Simulation summary

Formula & Space group & Case & Method & Remark & Defect formation enthalpy ΔHf [eV] \\
\hline
LiF2H & P63/mmc & neutral F vacancy, 32-atom cell, from the pure elements & SevenNet-l3i5+D3(BJ) (machine-learned potential) & - & 6.27 \\
Zr2TiPdTe8 & - & neutral Ti-on-Zr antisite (site 1 of 2) in a sheet, 36-atom cell, from the pure elements & HSE06 & doubtful: it includes the strain energy of another functional's geometry & 0.80 \\
Zr4SnSe10 & - & neutral selenium vacancy (site 1 of 5) in a sheet, 30 atoms per supercell, pure elements as reference & optPBE-vdW & doubtful: it includes the strain energy of another functional's geometry & 2.26 \\
Hf2V3Pt & R-3m & neutral Pt vacancy, 24-atom cell, from the pure elements & GGA-PBEsol & - & 5.58 \\
PtCu3Al & #160 & neutral platinum antisite on the aluminum site, 35 atoms per supercell, pure elements as reference & HSE06 & doubtful: it includes the strain energy of another functional's geometry & -1.99 \\
VPt6Pd & #123 & neutral platinum vacancy (next to 2 Pd, 8 Pt and 2 V), 32 atoms per supercell, pure elements as reference & r²SCAN+rVV10 & doubtful: it includes the strain energy of another functional's geometry & 1.66 \\
LaScGa2 & #123 & neutral lanthanum antisite on the gallium site, 32 atoms per supercell, pure elements as reference & r²SCAN & - & 1.88 \\
Sc5RhAu4 & #123 & neutral gold vacancy (14-fold site), 40 atoms per supercell, pure elements as reference & GGA-PBEsol & - & 2.04 \\
GaAl2N3 & #157 & neutral aluminum vacancy (site 2 of 2), 36 atoms per supercell, pure elements as reference & HSE06 & doubtful: it includes the strain energy of another functional's geometry & 9.78 \\
Zr5In3 & #193 & neutral oxygen at an interstitial site, In-rich case, periodic cell with 32 atoms & GGA-PBEsol & - & -5.93 \\
CdSn5Se6 & #12 & neutral selenium vacancy (site 1 of 2), 36 atoms per supercell, pure elements as reference & LDA & doubtful: it includes the strain energy of another functional's geometry & 1.62 \\
LiTcF6 & #225 & neutral technetium antisite on the lithium site, 32 atoms per supercell, pure elements as reference & OFR2 & doubtful: it includes the strain energy of another functional's geometry & 3.95 \\